Simulation summary

Crystal  Symmetry  Method  Average hole effective mass [m_0]
lithium manganese phosphide LiMnP  P4/nmm, No. 129  r2SCAN+rVV10, averaged at 300 K  1.01